First-principles data

1. hexagonal GaN, Na-on-Ga substitution, charge +1, spin 3/2, about C3v symmetry, nucleus: Na with 4 N at 2.22 to 2.23 Å, part of the defect, 2.23 Å from the atom with the most spin: DD-PBE0 on HSE06 geometries quadrupole coupling eQVzz/h of ²³Na -1.73 MHz, net spin on the atom (in its Voronoi cell) 0.067 electrons